pristine fcc Cu, uniaxial extension normal to (320), 0 K, transverse dimensions held constant, no shearing, minimal periodic cell forbids slip, + = tension | RPBE | normal stress σ at a strain of 0% 0.0 GPa | normal stress σ at a strain of 3% 4.7 GPa | normal stress σ at a strain of 6% 8.3 GPa | normal stress σ at a strain of 9% 11.1 GPa | normal stress σ at a strain of 12% 12.9 GPa | normal stress σ at a strain of 15% 14.1 GPa